[GGA-PBEsol] ZrScN2 [P4/mmm, No. 123]: net spin moment = 0.00 μB/atom
[r²SCAN] Ti36CS36 [P-6m2, No. 187], non-spin-polarized: heat of formation = -1.50 eV/atom